formula  symmetry  system  theory  remark  result
NbVI6  P-31m  +1.5% uniaxial strain along [11-20], other dimensions held  PBEsol+DMFT  -  largest long-lived d-shell local moment in the paramagnetic state 2.852 μB; largest equal-time local magnetic moment of any d shell 3.049 μB
ReTiS4  R3m  -  PBEsol+DMFT  -  largest long-lived d-shell local moment in the paramagnetic state 0.169 μB; largest equal-time local magnetic moment of any d shell 1.491 μB; effective mass enhancement 1.076
triiron tetraselenide (Fe3Se4)  P63/m  on the lattice of Ti3Se4  PBEsol+DMFT  -  largest long-lived d-shell local moment in the paramagnetic state 1.598 μB; largest equal-time local magnetic moment of any d shell 2.304 μB; effective mass enhancement 2.891
Ta5Mn4Co  P4/mmm  -  PBEsol+DMFT  -  largest long-lived d-shell local moment in the paramagnetic state 0.789 μB; largest equal-time local magnetic moment of any d shell 1.744 μB; effective mass enhancement 1.809
FeCo3  P4/mmm  -  PBEsol+DMFT  not the ground state  largest long-lived d-shell local moment in the paramagnetic state 1.532 μB; largest equal-time local magnetic moment of any d shell 2.256 μB; effective mass enhancement 2.263
ZrTi2Pt3Si3  P3m1  -  PBEsol+DMFT  -  largest long-lived d-shell local moment in the paramagnetic state 0.063 μB; largest equal-time local magnetic moment of any d shell 1.572 μB
ordered MgHf0.5Zr0.5CoGa  P-4m2  on the lattice of Mg2HfZrRh2Ga2  PBEsol+DMFT  -  largest long-lived d-shell local moment in the paramagnetic state 0.873 μB; largest equal-time local magnetic moment of any d shell 1.595 μB; effective mass enhancement 2.431
BiCrF6  R-3  -  PBEsol+DMFT  -  largest long-lived d-shell local moment in the paramagnetic state 2.939 μB; largest equal-time local magnetic moment of any d shell 3.022 μB